At the DFT-PBEsol level, randomly distributed substitutional Pd on Ru sites in Ru (ruthenium) (P6_3/mmc, hexagonal) (c = 12.0/100 per lattice site) shows a density of 12.6 g/cm³ and a volume change from the perfect crystal with as many sites (uncertain by 0.5 points or more) of 1.0 %.